ZrTi$_3$CrC$_5$ [R3m], neutral Zr vacancy, 40-atom cell
functional: GGA-PBEsol
electronic DOS in a window of about ±0.4 eV centered on the Fermi energy: 0.386 states/eV per atom

Ta$_3$MoN$_4$ [P2/m], As atom occupying a N lattice site (next to 1 Mo and 5 Ta), 1 in 16
functional: r²SCAN+SOC
electronic DOS in a window of about ±0.4 eV centered on the Fermi energy: 0.323 states/eV per atom